Computed values

SnAlAgTeS3 (P1) by DFT-LDA (remark: doubtful: it includes the strain energy of another functional's geometry) → AgAlSnTe4–AgAlSnS4 mixing energy (I-4 endmembers as reference) 11.52 meV/atom